First-principles data

HSE predicts that AlAuGeSe4 [Pccm, orthorhombic] has a computed smallest direct band-gap energy E_g,dir of 1.71 eV and a computed E_gap with SO coupling of 1.63 eV.
HSE predicts that Sc2B2O5F2 [I-42m, tetragonal] has a computed smallest direct band-gap energy E_g,dir of 6.47 eV.
GGA-PBE gives NbZrSb [P4/nmm, tetragonal] an enthalpy of formation of -0.51 eV atom⁻¹.
Boltzmann equation in PET-MAD, on a structure that the potential relaxed and DFT didn't gives delafossite CuLaO2 [R-3m, rhombohedral] (temperature: 300) a relative coherence contribution to the lattice thermal conductivity at 300 K (BTE, machine-learned potential) of 1 %, a Γ_4ph/Γ_total of heat-carrying modes (300 K, BTE, ML potential) of 21 % and a phonon mean free path at 50% cumulative lattice thermal conductivity at 300 K (BTE, machine-learning potential) of 160.2 nm.